formula	symmetry	case	method	remark	rough share of the projected density of states at the Fermi level (on Ni) [%]	rough share of the projected density of states at the Fermi level (on Si) [%]	rough share of the projected density of states at the Fermi level (on Ru) [%]
NiSi	#62	random distribution of Ru on the Ni sublattice, 6.2 defects per 100 lattice sites, i.e. 12% of the Ni sublattice	r2SCAN on PBEsol geometries	a cell changed shape, which a film might not allow	69	16	14